{"compound": "Nb₅PdAu₄", "space_group": "P4/mmm", "method": "DFT (r2SCAN)", "volume [Å³/atom]": 17}